DFT results

| Compound | Space group | Case | Method | Remark | Substitution energy [eV] |
|---|---|---|---|---|---|
| α-V2Cu3O8 | P-1 | Be at the Cu position (Be_{Cu}) (5-fold site), substitution level 1/6 | HSE06 | doubtful: it includes the strain energy of another functional's geometry | -3.02 |